When the reaction HfCl4 → HfCl3* + Cl* (opening one of the surface's Si-O bonds) on α-cristobalite SiO2(101) surface with 4.9 Si-H groups per nm² (surface cell area 1.63 nm², p = 10 Pa) is calculated with transition-state theory on optB88-vdW//r2SCAN+rVV10 (remark: r2SCAN+rVV10 missed its lab check on sticking probabilities; with estimated vibrations), the decadic logarithm of the rate coefficient in s⁻¹ for reaction out of the adsorbed state at 250 °C is -3.1.